Relaxed structures from a DFT study of a P vacancy near the interface of pseudomorphic In0.5Ga0.5P on GaAs(001)

They can include metastable forms and reference structures, such as a clean host or a free molecule. Learned potentials proposed many of the starting structures, and made any amorphous part.

A periodic cell (As96Ga152In40P95, charge -3), relaxed in HSE06:
383
Lattice="11.3359 11.3359 0 -11.3359 11.3359 0 0 0 33.8213" pbc="T T T"
Ga -0.006 0.011 0.63
Ga -2.843 2.85 0.598
Ga 2.827 2.844 0.596
Ga -5.677 5.685 0.636
Ga -0.011 5.682 0.628
Ga 5.661 5.677 0.63
Ga -8.508 8.514 0.6
Ga -2.846 8.517 0.602
Ga 2.822 8.515 0.597
Ga 8.497 8.512 0.6
Ga -5.676 11.348 0.631
Ga -0.012 11.35 0.636
Ga 5.658 11.353 0.63
Ga -2.841 14.18 0.6
Ga 2.824 14.187 0.61
Ga -0.004 17.015 0.634
As 1.403 1.445 2.041
As -1.411 4.24 2.041
As -4.267 7.116 2.046
As 1.4 7.114 2.04
As 7.071 7.112 2.04
As -7.077 9.906 2.043
As -1.413 9.907 2.045
As 4.255 9.908 2.038
As -4.266 12.781 2.043
As 1.399 12.783 2.047
As 7.07 12.784 2.041
As -7.079 15.572 2.04
As -1.409 15.573 2.042
As 4.258 15.578 2.048
As 1.405 18.45 2.045
As -1.408 21.242 2.042
Ga -2.838 5.675 3.439
Ga 2.83 5.673 3.434
Ga -8.505 11.342 3.438
Ga -2.839 11.342 3.441
Ga 2.829 11.342 3.438
Ga 8.499 11.342 3.435
Ga -2.837 17.009 3.438
Ga 2.83 17.011 3.444
Ga -0.003 2.84 3.475
Ga -5.673 8.509 3.483
Ga -0.005 8.508 3.479
Ga 5.664 8.508 3.474
Ga -5.672 14.175 3.479
Ga -0.005 14.176 3.484
Ga 5.665 14.177 3.481
Ga -0.003 19.844 3.48
As -4.245 4.26 4.883
As 1.423 4.259 4.879
As -1.422 7.078 4.882
As 4.247 7.077 4.877
As -9.913 9.928 4.883
As -4.246 9.928 4.886
As 1.422 9.927 4.881
As 7.091 9.927 4.878
As -7.089 12.746 4.882
As -1.423 12.746 4.885
As 4.246 12.746 4.882
As 9.916 12.746 4.879
As -4.246 15.595 4.881
As 1.422 15.596 4.886
As -1.421 18.414 4.882
As 4.247 18.415 4.887
Ga 0.001 0 6.305
Ga -2.831 2.832 6.299
Ga 2.834 2.833 6.301
Ga -5.666 5.666 6.308
Ga 0.002 5.666 6.303
Ga 5.668 5.667 6.303
Ga -8.502 8.502 6.306
Ga -2.833 8.5 6.304
Ga 2.835 8.498 6.298
Ga 8.502 8.501 6.301
Ga -5.668 11.336 6.308
Ga 0.001 11.334 6.307
Ga 5.67 11.333 6.303
Ga -2.835 14.169 6.304
Ga 2.836 14.168 6.304
Ga 0 17.003 6.308
As -1.409 4.243 7.721
As -4.245 7.08 7.726
As 1.423 7.079 7.721
As -7.08 9.913 7.727
As -1.411 9.911 7.726
As 4.258 9.908 7.719
As -9.915 12.749 7.724
As -4.248 12.749 7.726
As 1.422 12.747 7.726
As 7.092 12.747 7.719
As -7.08 15.58 7.723
As -1.413 15.58 7.726
As 4.258 15.578 7.727
As -4.248 18.417 7.722
As 1.421 18.417 7.727
As -1.412 21.248 7.723
Ga 0.006 2.827 9.149
Ga -2.825 5.658 9.148
Ga 2.839 5.66 9.148
Ga 0.008 8.491 9.147
Ga 5.672 8.493 9.148
Ga 2.842 11.322 9.146
Ga 8.508 11.329 9.148
Ga 0.005 14.161 9.15
Ga 5.679 14.158 9.147
Ga -2.831 16.997 9.149
Ga -5.662 8.494 9.151
Ga -8.497 11.33 9.151
Ga -2.829 11.328 9.15
Ga -5.665 14.163 9.15
Ga 2.84 16.996 9.15
Ga 0.004 19.832 9.15
As -1.407 1.407 10.565
As 1.427 4.237 10.567
As -7.075 7.074 10.567
As -1.402 7.07 10.566
As 4.26 7.073 10.566
As -4.241 9.905 10.568
As 1.429 9.899 10.564
As 7.092 9.905 10.564
As -7.076 12.743 10.568
As -1.407 12.742 10.567
As 4.269 12.732 10.559
As -4.245 15.574 10.567
As 1.426 15.572 10.566
As 7.1 15.57 10.564
As -1.41 18.412 10.566
As 1.424 21.243 10.568
Ga -2.818 2.821 12
Ga -5.653 5.651 11.986
Ga 0.014 5.651 11.998
Ga -8.492 8.49 11.997
Ga -2.819 8.484 11.992
Ga 2.842 8.482 12
Ga -11.326 11.326 11.994
Ga -5.658 11.322 11.995
Ga 0.012 11.316 11.987
Ga 5.68 11.316 11.999
Ga 2.852 14.145 11.98
Ga -8.493 14.156 12
Ga -2.827 14.155 11.997
Ga -5.663 16.988 11.995
Ga 0.006 16.991 11.991
Ga -2.829 19.826 11.996
As -1.398 4.236 13.418
As -4.226 7.053 13.402
As 1.441 7.05 13.419
As -7.077 9.909 13.41
As -1.404 9.904 13.405
As 4.26 9.899 13.415
As -9.9 12.728 13.412
As -4.234 12.727 13.411
As 1.446 12.72 13.393
As 7.108 12.728 13.412
As -7.078 15.575 13.413
As -1.412 15.579 13.407
As 4.264 15.565 13.392
As -4.238 18.396 13.407
As 1.431 18.398 13.405
As -1.414 21.249 13.405
Ga 0.028 2.815 14.838
Ga -5.646 8.478 14.809
Ga 0.016 8.477 14.819
Ga 5.671 8.463 14.832
Ga -5.66 14.144 14.827
Ga 0.023 14.142 14.794
Ga 5.687 14.155 14.818
Ga 2.85 16.971 14.833
Ga 0.009 19.828 14.815
Ga -2.813 5.648 14.86
Ga 2.848 5.635 14.88
Ga -8.486 11.319 14.867
Ga -2.817 11.31 14.855
Ga 2.846 11.311 14.859
Ga 8.524 11.323 14.867
Ga -2.832 16.984 14.86
As -7.055 7.058 16.211
As -4.241 9.87 16.239
As 7.078 9.884 16.24
As -1.371 12.75 16.221
As 4.27 12.761 16.245
As -4.248 15.542 16.25
As 1.415 15.547 16.228
As -1.401 18.428 16.24
As 1.419 21.212 16.245
As -1.372 1.409 16.267
As 1.45 4.183 16.284
As 4.288 7.049 16.28
As -1.382 7.076 16.254
As 1.427 9.868 16.253
As -7.057 12.746 16.257
As 7.097 15.546 16.254
Ga 0.007 16.981 17.648
Ga -2.799 2.817 17.697
Ga 0.03 5.634 17.667
Ga -5.645 5.661 17.659
Ga -2.813 8.479 17.694
Ga 2.85 8.458 17.699
Ga -11.273 11.329 17.702
Ga -5.65 11.3 17.671
Ga 0.006 11.307 17.657
Ga 5.675 11.321 17.657
Ga -2.811 14.131 17.671
Ga 2.839 14.162 17.686
Ga -5.668 16.912 17.725
Ga -2.835 19.823 17.684
Ga 2.866 19.795 17.654
Ga -8.457 14.117 17.766
P -7.134 9.922 18.925
P -4.136 12.64 18.928
P -1.43 4.297 19.001
P 1.513 6.946 19
P -4.182 6.992 18.985
P -1.456 9.977 18.982
P 4.202 9.985 18.978
P 9.862 9.991 18.964
P 1.475 12.663 18.971
P 7.148 12.661 18.975
P -1.471 15.659 18.961
P 4.197 15.669 18.971
P -4.187 18.318 18.974
P 1.473 18.322 18.951
P -9.768 12.587 19.062
P -7.053 15.529 19.1
In 0.084 2.799 20.411
Ga 2.871 5.575 20.447
Ga -2.804 5.664 20.41
In 0.015 8.465 20.377
In 5.671 8.473 20.392
In -5.598 8.568 20.421
Ga -2.884 11.271 20.439
Ga 2.832 11.326 20.412
Ga 8.515 11.329 20.418
In -0.016 14.157 20.391
In 5.675 14.173 20.381
Ga -2.83 16.992 20.429
Ga 2.843 17.026 20.419
In -0.03 19.797 20.372
Ga -8.339 11.23 20.566
In -5.593 13.914 20.605
P -4.13 4.246 21.805
P -1.541 7.104 21.819
P 4.127 7.084 21.818
P 1.537 9.899 21.806
P 7.21 9.895 21.808
P -1.574 12.777 21.794
P 4.123 12.775 21.803
P 9.797 12.774 21.808
P -4.091 15.586 21.801
P 1.538 15.575 21.796
P -1.557 18.43 21.813
P 4.116 18.485 21.791
P 1.462 21.173 21.787
P 1.632 4.142 21.886
P -4.286 10.088 21.908
In -6.711 12.169 22.463
Ga -2.914 8.604 23.13
Ga -2.834 2.847 23.23
In 0.037 5.636 23.175
In -5.682 5.715 23.18
Ga 2.828 8.495 23.233
Ga -8.515 8.571 23.246
In -11.32 11.337 23.205
In -0.032 11.349 23.182
In 5.666 11.337 23.2
Ga 2.826 14.184 23.234
In -5.673 16.956 23.212
In -0.005 17.008 23.209
Ga 8.498 8.497 23.25
Ga -2.903 14.141 23.276
Ga -8.359 14.041 23.376
P -7.193 10.181 24.395
P -4.328 12.657 24.43
P -1.558 4.296 24.631
P 1.508 7.099 24.642
P -4.165 7.154 24.595
P 4.131 9.93 24.636
P 9.793 9.937 24.641
P -1.578 9.957 24.608
P 1.516 12.756 24.626
P 7.19 12.758 24.635
P -1.54 15.595 24.634
P 4.134 15.617 24.623
P -4.151 18.412 24.64
P 1.53 18.431 24.629
P 1.422 1.445 24.716
P 4.118 4.327 24.731
In -5.732 8.7 25.858
Ga -2.943 11.439 25.92
Ga -2.876 5.733 26.007
In -0.044 8.545 26.006
In 5.661 8.503 26.047
Ga -8.53 11.338 25.984
Ga 2.819 11.349 26.039
In -5.626 14.142 25.968
In -0.01 14.19 26.043
In 5.658 14.194 26.034
Ga -2.837 17.003 26.049
Ga 2.834 17.042 26.039
In -0.003 19.847 26.042
In -0.075 2.87 26.086
Ga 2.829 5.729 26.085
Ga 8.49 11.345 26.052
P -1.554 7.114 27.45
P -7.18 7.185 27.377
P -4.167 9.976 27.405
P -7.22 12.775 27.424
P -1.57 12.767 27.426
P -4.156 4.295 27.451
P 1.501 4.29 27.475
P 4.124 7.135 27.511
P -9.816 9.941 27.459
P 1.504 9.943 27.457
P 7.182 9.935 27.474
P 4.129 12.766 27.46
P 9.75 12.769 27.504
P -4.154 15.594 27.459
P 1.534 15.614 27.46
P -1.538 18.43 27.469
Ga 2.826 2.847 28.828
In -5.693 5.744 28.831
Ga -8.507 8.524 28.832
Ga -2.877 8.55 28.808
In -5.694 11.369 28.845
Ga -2.84 14.189 28.842
In -0.009 0.018 28.878
In -0.028 5.702 28.885
In 5.66 5.673 28.88
Ga 2.812 8.547 28.877
Ga 8.495 8.513 28.862
In -0.037 11.371 28.859
In 5.654 11.355 28.892
Ga 2.827 14.193 28.855
Ga 8.457 14.202 28.872
In -0.004 17.018 28.887
P 4.109 4.247 30.289
P -1.565 4.26 30.298
P -4.14 7.136 30.276
P 1.521 7.129 30.302
P -7.219 9.925 30.281
P -1.568 9.924 30.275
P 4.111 9.934 30.314
P 9.784 9.92 30.298
P -9.803 12.791 30.288
P -4.141 12.786 30.28
P 1.526 12.787 30.285
P 7.181 12.793 30.313
P -1.548 15.583 30.296
P 4.126 15.616 30.268
P -4.136 18.449 30.299
P 1.544 18.457 30.287
In -0.013 2.852 31.706
Ga -2.856 5.698 31.678
Ga 2.82 5.684 31.679
In -5.682 8.527 31.704
In -0.028 8.531 31.708
In 5.657 8.515 31.716
Ga -8.511 11.351 31.675
Ga -2.852 11.356 31.674
Ga 2.815 11.366 31.694
Ga 8.49 11.353 31.688
In -5.678 14.184 31.704
In -0.008 14.186 31.716
In 5.643 14.208 31.714
Ga -2.839 17.017 31.687
Ga 2.828 17.023 31.681
In -0.003 19.852 31.709
P 1.462 4.347 33.128
P -4.206 4.356 33.132
P -1.488 7.021 33.13
P 4.184 7.013 33.13
P -9.867 10.015 33.129
P -4.203 10.017 33.129
P 1.457 10.019 33.131
P 7.132 10.014 33.133
P -7.149 12.683 33.127
P -1.483 12.681 33.128
P 4.181 12.697 33.135
P 9.855 12.686 33.13
P -4.202 15.679 33.129
P 1.47 15.684 33.131
P -1.475 18.351 33.131
P 4.19 18.355 33.129
